Simulation summary

| formula | symmetry | theory | result |
|---|---|---|---|
| orthorhombic Y2ScCuAl3Ge2 | Amm2 | DFT (r2SCAN) | unscreened Drude plasma energy 3.46 eV; minimum Drude plasma frequency over polarization directions 2.94 eV; lowest plasmon energy ħω_pl 15.43 eV; percentage of solar radiation absorbed by an opaque slab 45 %; visible light transmittance of a 10 nm film 20 %; hyperbolic window width 0.00 eV |
| hexagonal Ti10Si3Sb3 | P-62m | DFT (r2SCAN) | unscreened Drude plasma energy 2.18 eV; minimum Drude plasma frequency over polarization directions 1.45 eV; lowest plasmon energy ħω_pl 18.18 eV; percentage of solar radiation absorbed by an opaque slab 45 %; visible light transmittance of a 10 nm film 25 %; hyperbolic window width 0.00 eV |
| tetragonal BaMgAu5Si2 | P4/mmm | DFT (r2SCAN) | unscreened Drude plasma energy 5.09 eV; lowest plasmon energy ħω_pl 10.41 eV; localised surface plasmon Q factor (−ε1/ε2) for 633 nm light 0.61; percentage of solar radiation absorbed by an opaque slab 38 %; visible light transmittance of a 10 nm film 30 %; hyperbolic window width 0.00 eV |
| tetragonal Pd2CuBi | P4/mmm | DFT (r2SCAN) | unscreened Drude plasma energy 5.25 eV; minimum Drude plasma frequency over polarization directions 4.79 eV; lowest plasmon energy ħω_pl 11.62 eV; localised surface plasmon Q factor (−ε1/ε2) for 633 nm light 0.46; percentage of solar radiation absorbed by an opaque slab 34 %; visible light transmittance of a 10 nm film 23 % |